DFT results

- YCo2Si2 (I4/mmm): r2SCAN average partial charge on yttrium by Bader partitioning 1.72 e, average partial charge on cobalt by Bader partitioning -0.65 e, average partial charge on silicon by Bader partitioning -0.21 e
- Ta4Nb3Rh (P4/mmm): r2SCAN average partial charge on tantalum by Bader partitioning 0.23 e, average partial charge on niobium by Bader partitioning 0.13 e, average partial charge on rhodium by Bader partitioning -1.32 e
- BaIn6Sn2 (P4/mmm): r2SCAN average partial charge on barium by Bader partitioning 1.25 e, average partial charge on indium by Bader partitioning 0.01 e, average partial charge on tin by Bader partitioning -0.67 e
- NaTlGaI3 (P21/m): r²SCAN+rVV10 average partial charge on sodium by Bader partitioning 0.86 e, average partial charge on thallium by Bader partitioning 0.60 e, average partial charge on gallium by Bader partitioning 0.45 e, average partial charge on iodine by Bader partitioning -0.63 e
- Ni8Ir2Ga (C2/m): r2SCAN average partial charge on nickel by Bader partitioning 0.05 e, average partial charge on iridium by Bader partitioning -0.40 e, average partial charge on gallium by Bader partitioning 0.42 e
- Ag2TiV2Se6 (C2/m): r2SCAN average partial charge on silver by Bader partitioning 0.46 e, average partial charge on titanium by Bader partitioning 1.71 e, average partial charge on vanadium by Bader partitioning 1.36 e, average partial charge on selenium by Bader partitioning -0.89 e
- Y3GaC (Pm-3m): r2SCAN average partial charge on yttrium by Bader partitioning 1.60 e, average partial charge on gallium by Bader partitioning -2.39 e, average partial charge on carbon by Bader partitioning -2.40 e
- SmRh3Si2 (P6/mmm): r2SCAN average partial charge on samarium by Bader partitioning 1.70 e, average partial charge on rhodium by Bader partitioning -0.94 e, average partial charge on silicon by Bader partitioning 0.56 e
- Zr3Au2Al (P4/mmm): r2SCAN average partial charge on zirconium by Bader partitioning 1.15 e, average partial charge on gold by Bader partitioning -1.32 e, average partial charge on aluminum by Bader partitioning -0.82 e
- Ca3Pt2Ga9 (Immm): r2SCAN average partial charge on calcium by Bader partitioning 1.37 e, average partial charge on platinum by Bader partitioning -1.34 e, average partial charge on gallium by Bader partitioning -0.16 e
- CsH2F (Pmmn): r²SCAN+rVV10 average partial charge on cesium by Bader partitioning 0.89 e, average partial charge on hydrogen by Bader partitioning 0.00 e, average partial charge on fluorine by Bader partitioning -0.89 e
- Sr2Co2Ge2C (C2/m): r2SCAN average partial charge on strontium by Bader partitioning 1.38 e, average partial charge on cobalt by Bader partitioning -0.11 e, average partial charge on germanium by Bader partitioning -0.72 e, average partial charge on carbon by Bader partitioning -1.09 e
- C11H9FN2O5 (P-1): r²SCAN+rVV10 average partial charge on carbon by Bader partitioning 0.61 e, average partial charge on hydrogen by Bader partitioning 0.32 e, average partial charge on oxygen by Bader partitioning -1.24 e, average partial charge on nitrogen by Bader partitioning -1.34 e, average partial charge on fluorine by Bader partitioning -0.68 e
- Y2PtAg (Pmc21): r2SCAN average partial charge on yttrium by Bader partitioning 1.67 e, average partial charge on platinum by Bader partitioning -2.04 e, average partial charge on silver by Bader partitioning -1.30 e
- Y3AsTe2 (C2/m): r²SCAN+rVV10 average partial charge on yttrium by Bader partitioning 1.69 e, average partial charge on arsenic by Bader partitioning -2.10 e, average partial charge on tellurium by Bader partitioning -1.49 e
- K2NaH3 (P-3m1): r2SCAN average partial charge on potassium by Bader partitioning 0.77 e, average partial charge on sodium by Bader partitioning 0.85 e, average partial charge on hydrogen by Bader partitioning -0.80 e
- calcium indium sulfide (Cccm): r2SCAN average partial charge on calcium by Bader partitioning 1.59 e, average partial charge on indium by Bader partitioning 1.34 e, average partial charge on sulfur by Bader partitioning -1.07 e
- K3NaCd2F9 (P-3m1): r2SCAN average partial charge on potassium by Bader partitioning 0.91 e, average partial charge on sodium by Bader partitioning 0.90 e, average partial charge on cadmium by Bader partitioning 1.57 e, average partial charge on fluorine by Bader partitioning -0.75 e
- Mn2Rh (Pnma): r2SCAN average partial charge on manganese by Bader partitioning 0.51 e, average partial charge on rhodium by Bader partitioning -1.02 e
- Fr2TlNbO4 (I-4): r2SCAN average partial charge on francium by Bader partitioning 0.86 e, average partial charge on thallium by Bader partitioning 0.73 e, average partial charge on niobium by Bader partitioning 2.61 e, average partial charge on oxygen by Bader partitioning -1.26 e
- filled beta-Mn-type Mo3Ni2N: r2SCAN average partial charge on molybdenum by Bader partitioning 0.79 e, average partial charge on nickel by Bader partitioning -0.43 e, average partial charge on nitrogen by Bader partitioning -1.53 e
- NH4Sm(C2O4)(SO4)·H2O (P21/c): r²SCAN+rVV10 average partial charge on nitrogen by Bader partitioning -1.16 e, average partial charge on hydrogen by Bader partitioning 0.55 e, average partial charge on samarium by Bader partitioning 2.36 e, average partial charge on carbon by Bader partitioning 1.76 e, average partial charge on sulfur by Bader partitioning 4.11 e, average partial charge on oxygen by Bader partitioning -1.35 e
- La2Pt4AuGe3 (P-4m2): r2SCAN average partial charge on lanthanum by Bader partitioning 1.71 e, average partial charge on platinum by Bader partitioning -0.97 e, average partial charge on gold by Bader partitioning -0.44 e, average partial charge on germanium by Bader partitioning 0.30 e
- HfZr2NiIr2Al3 (Amm2): r2SCAN average partial charge on hafnium by Bader partitioning 1.69 e, average partial charge on zirconium by Bader partitioning 1.65 e, average partial charge on nickel by Bader partitioning -3.05 e, average partial charge on iridium by Bader partitioning -3.01 e, average partial charge on aluminum by Bader partitioning 1.37 e